Computed values

Within HSE06 hybrid DFT, PdSe$_2$F (C222$_1$, no. 20) (+1% uniaxial deformation along [100]) is found to have a DOS near E$_F$ (about ±0.2 eV) of 0.333 states/eV per atom, an energy relative to the unstrained structure of 0.208 meV/atom and a uniaxial normal stress (compression negative) of 0.368 GPa.
Within r2SCAN+rVV10, Au7Ge (Fm-3m) is found to have a DOS near E$_F$ (about ±0.2 eV) of 0.259 states/eV per atom.
Mg$_2$ScAg (P4mm, no. 99) (same cell size and shape as Mg$_2$ScCu) was studied in r2SCAN meta-GGA, where its DOS near E$_F$ (about ±0.2 eV) equals 0.514 states/eV per atom, its average v$_F$ equals 6.138 10⁵ m/s, its ħω_p (directional average) equals 5.612 eV, its Drude ħω_p (ab-plane component) equals 5.684 eV, its unscreened plasma frequency along c equals 5.465 eV and its orientation-averaged ρλ product equals 11.53 10⁻¹⁶ Ω m².
CuGePS (R3m) (+2.25% shear strain between [1-100] and [11-20]) was studied in DFT (PBEsol), where its DOS near E$_F$ (about ±0.2 eV) equals 0.088 states/eV per atom, its energy relative to the unstrained structure equals 1.035 meV/atom and its τ$_{shear}$ equals 0.820 GPa.